Simulation summary

[B3LYP-D4/C-PCM with 12 explicit outer waters] aqueous [Ca(C2H4O7P2)(H2O)4]²⁻, octahedral, singlet, ligand bound by 2 phosphoryl O, protonated at alcohol O; ligand, in any protonation state: 1-hydroxyethane-1,1-diphosphonate: mean bond length from Ca to the ligand's phosphoryl O = 2.314 Å, mean bond length from Ca to water = 2.422 Å, number of hydrogen bonds donated to the outer waters = 5, number of hydrogen bonds accepted from the outer waters = 13